Calculated properties

Formula  Space group  System  Theory  Remark  Gallium-69 hyperfine parameter along the principal axis of weakest coupling [MHz]  Intermediate-magnitude principal value of the ⁶⁹Ga hyperfine tensor [MHz]  Largest-magnitude principal value of the ⁶⁹Ga hyperfine tensor [MHz]
wurtzite GaN  P63mc  Al on Ga's site next to Mn on Ga's site, charge 0, spin 2, about Cs symmetry, nucleus: Ga with 4 N at 1.94 to 1.98 Å, 3.16 Å from the atom with the most spin  HSE06  the isotropic part lacks core polarization  10.3  10.5  12.3
beta-Ga<sub>2</sub>O<sub>3</sub>  C2/m, No. 12  Li–Ti complex (Li<sub>Ga</sub>–Ti<sub>Ga</sub>), charge +2, spin 3/2, on the Ga site with 4 O at a mean 1.84 Å and the Ga site with 6 O at a mean 2.00 Å, about Cs symmetry, nucleus: Ga with 6 O at 1.93 to 2.05 Å, 2.03 Å from the atom with the most spin, mean of 2 alike  HSE06  the ground state is unsure; the isotropic part lacks core polarization  -20.5  -20.8  -21.4